Simulation summary

Calculations on Cu3Au-type HfPt<sub>3</sub> with MS-PBEl yield a DOS within ~0.4 eV of E<sub>F</sub> of 0.097 states/eV per atom.
With HSE06, we obtain for rutile-type iridium oxide a DOS within ~0.4 eV of E<sub>F</sub> of 0.383 states/eV per atom.
With PBEsol, we obtain for Ti8Fe3Ni in P422 (on the lattice of Zr8Fe3Ni) a DOS within ~0.4 eV of E<sub>F</sub> of 1.478 states/eV per atom.
Calculations on AlPb3 in Pm-3m with r2SCAN+rVV10 (remark: doubtful) yield a DOS within ~0.4 eV of E<sub>F</sub> of 0.549 states/eV per atom.